DFT results

According to PBE+D3(BJ), Al_Pb in a sheet of OPb (25% Al) has a net spin moment of the cell of 1 μB and a largest spin moment on one atom of 0.152 μB.

According to revTPSS, In_Si in Mg₂O₆SiSn [R3, no. 146] (1 in 4) has a net spin moment of the cell of 1 μB and a largest spin moment on one atom of 0.066 μB.

At the RPBE+D3 level, N_O in normal spinel O₄SnZn₂ (6.25% N) shows a net spin moment of the cell of 1 μB and a largest spin moment on one atom of 0.377 μB.

According to LAK, P substituting for S in a sheet of InS (25% P) has a net spin moment of the cell of 1 μB and a largest spin moment on one atom of 0.294 μB.